DFT results

| Compound | Symmetry | Case | Method | Remark | Result |
|---|---|---|---|---|---|
| Nb5Te4 | I4/m | - | PBEsol+DMFT | - | largest long-lived d-shell local moment in the paramagnetic state 0.127 Bohr magnetons; largest equal-time local magnetic moment of any d shell 1.748 Bohr magnetons; m*/m_band 1.133 |
| LiCaGaN2 | P2_1/c, no. 14 | As_N defect (site 2 of 2), 1-in-16 replacement | r²SCAN+D4 | - | substitutional energy 2.30 eV |
| Sr3InAlSi2(010) surface | Imm2, no. 44 | film 11.9 angstroms in thickness | HSE12s | doubtful: it includes the strain energy of another functional's geometry | γ_surf 0.82 J/m^2 |
| Pt2SSe3 | - | Sb_Se defect (site 5 of 6) in a sheet, 16.7% Sb substitution | r²SCAN | - | lattice parameter a 3.639 Å; cell parameter along the b axis 12.90 Å; thickness between the outermost atoms 2.999 Å; avg. dopant–NN distance (3 neighbors) 2.688 Å; relative variation of the area per atom 1.197 % |
| YZn2Ga(10-10) surface | P6_3/mmc, no. 194 | film 11.1 angstroms in thickness | r²SCAN | - | electronic density of states near the Fermi level (within about 0.2 eV) 0.318 states/eV per atom |
| SrLa2SnO6 | R3 | - | r²SCAN | - | cell volume per atom 15.8 Å^3/atom |
| PdNi7 | P4/mmm, no. 123 | Au_Pd defect, 25% Au substitution | GGA-PBEsol | - | lattice parameter a 2.528 Å; lattice constant c 13.85 Å; avg. dopant–NN distance (12 neighbors) 2.609 Å; ΔV/V (per-atom volumes) 0.769 % |
| NiCu3Al3(11-20) surface | R3m, no. 160 | film 6.7 angstroms in thickness | HSE | - | computed bandgap 0.00 eV |
| Ag12InSn3 | P4/mmm, no. 123 | - | r²SCAN | - | electronic density of states near the Fermi level (within about 0.4 eV) 0.312 states/eV per atom |
| Li2HgBr4 | P-42m | - | DD-r²SCANH | - | computed maximum gap around the Fermi energy 4.623 eV; computed HOMO-LUMO gap 4.623 eV |
| La8RuIrPt2 | P2/m, no. 10 | neutral V_La defect (next to 1 Ir and 2 Pt), 24-atom simulation cell | GGA-PBEsol | - | electronic density of states near the Fermi level (within about 0.4 eV) 0.935 states/eV per atom |
| VSn3SSe7 | Cm, no. 8 | two-dimensional (2D) nanosheet, 2L | HSE03 | - | net spin moment 0.08 μ_B/atom |